DFT results

| Crystal | Case | Method | Remark | Result |
|---|---|---|---|---|
| the reaction PF* → F* + P* on Ru(0001) | - | RPBE//rev-vdW-DF2 | - | activation energy from the adsorbed reactant 0.98 eV |
| dissociation of adsorbed Al(CH3)2Cl into Al(CH3)2* and Cl* on Al-terminated Al3Ti(110) | - | optB88-vdW//rev-vdW-DF2 | the same calculation in rev-vdW-DF2 missed its lab check; an adsorbate has partly split; only an estimate, as no saddle converged; the top lies below the separated reactants or products | activation energy from the adsorbed reactant -0.03 eV |
| the reaction RhO(CH2CHCH2)* → Rh(CH2CHCH2)* + O* on Rh(111) | - | optB88-vdW//rev-vdW-DF2 | the same calculation in rev-vdW-DF2 missed its lab check | activation energy from the adsorbed reactant 0.15 eV |
| elementary step SiHCl* → SiCl* + H* over the silicon-terminated (021) facet of C49-phase TiSi2 (axis convention a < c < b) | - | optB88-vdW//rev-vdW-DF2 | the same calculation in rev-vdW-DF2 missed its lab check | activation energy from the adsorbed reactant 0.36 eV |
| dissociation of adsorbed Ti(NH3)I3 into adsorbed Ti(NH3)I2 and I on the N/Ti-terminated TiN(100) surface | - | rev-vdW-DF2 | this method missed its lab check; the top lies below the separated reactants or products | activation energy from the adsorbed reactant 0.60 eV |
| CCHCHC(ads) → CCHCC(ads) + H(ads) on the Co(0001) surface | - | r2SCAN+rVV10//rev-vdW-DF2 | the same calculation in rev-vdW-DF2 missed its lab check; its magnetic state may differ from rev-vdW-DF2's | activation energy from the adsorbed reactant 1.19 eV |
| CH3NCH2* dissociation to CH2NCH2* and H* on Mo/Si-terminated t-MoSi2(110) | - | rev-vdW-DF2 | this method missed its lab check | activation energy from the adsorbed reactant 0.90 eV; ETS relative to the gas-phase reactant -1.25 eV |
| the reaction TaBr4* → TaBr3* + Br* on Al-terminated Al3Ta(110) | - | rev-vdW-DF2 | this method missed its lab check | activation energy from the adsorbed reactant 0.35 eV |
| dissociation of adsorbed SiFI into adsorbed SiF and I on the Co/Si-terminated CoSi(100) surface | - | rev-vdW-DF2 | this method missed its lab check; the top lies below the separated reactants or products | activation energy from the adsorbed reactant 0.23 eV |
| the reaction Si2Cl6* → SiCl2SiCl3* + Cl* on Si-terminated Mo3Si(110) | - | RPBE//rev-vdW-DF2 | DFT didn't follow the whole path; the reactant is unbound in this method, so this means little | activation energy from the adsorbed reactant 0.13 eV |
| the reaction Al(CH3)2* → Al(CH3)* + CH3* on Al/Ir-terminated IrAl(110) | - | rev-vdW-DF2 | this method missed its lab check | activation energy from the adsorbed reactant 0.22 eV |
| AlH3(ads) → AlH2(ads) + H(ads) on the Ni(111) surface | - | rev-vdW-DF2 | this method missed its lab check; a reactant or product has no intact minimum; further bonds break past the saddle | activation energy from the adsorbed reactant 0.04 eV; ETS relative to the gas-phase reactant -2.45 eV |
| the reaction SiH2OCH3* → SiHOCH3* + H* on Si-terminated NbSi2(10-12) | - | optB88-vdW//rev-vdW-DF2 | the same calculation in rev-vdW-DF2 missed its lab check; the surface itself rearranges | activation energy from the adsorbed reactant 0.38 eV |
| reaction Ru(acac)(CO)* → Ru(acac)* + CO* on Ru/Si-terminated CsCl-type RuSi(110) | acac: acetylacetonate | RPBE//rev-vdW-DF2 | - | activation energy from the adsorbed reactant 0.42 eV |
| the reaction CH2NCC* → CH2* + CCN* on Ni/Si-terminated NiSi(111) | - | optB88-vdW//rev-vdW-DF2 | the same calculation in rev-vdW-DF2 missed its lab check | activation energy from the adsorbed reactant 1.20 eV |
| the reaction CH2C(CH2)C(CH2)CH2* → CH2C(CH)C(CH2)CH2* + H* on Al-terminated RuAl(100) | - | optB88-vdW//rev-vdW-DF2 | the same calculation in rev-vdW-DF2 missed its lab check | activation energy from the adsorbed reactant 1.89 eV |